Calculated properties

Within HISS, interstitial H in the Si<sub>3</sub>N<sub>4</sub>/Si(001) interface region (1.0 Å into Si, measured from interface 1, 1 N bonds (q = +1), 1 Si bonds (q = -1)) (remark: one site in one model; a metastable level in HSE06; the same calculation in HSE06 missed its lab check) is found to have an E(+1/0) − E<sub>V</sub>, with E<sub>V</sub> of Si of 1.27 eV and an E(0/-1) − E<sub>V</sub>, with E<sub>V</sub> of Si of 0.84 eV. Within TASK, an O vacancy near the interface of Hf<sub>0.5</sub>Zr<sub>0.5</sub>O<sub>2</sub>/SiO<sub>2</sub> on the Si(001) substrate (0.1 Å into the amorphous Hf0.5Zr0.5O2 from interface 3, the second interface of SiO2 with Hf0.5Zr0.5O2, at a site bonded to 1 Si + 1 Zr) (remark: one site in one model; one charge is only metastable; a lower structure may be missing; the same calculation in HSE06 missed its lab check) is found to have an E(+2/0) − E<sub>V</sub>, with E<sub>V</sub> of Si of -0.26 eV.